Computed values

Crystal, Space group, Method, E_form [eV/atom]
F8 O16 Sb2 Te5, "P-1, No. 2", r2SCAN+rVV10, -1.46